Simulation summary

Er4BTe3 [Cmmm, orthorhombic] by r2SCAN+rVV10 -> bulk modulus 72 GPa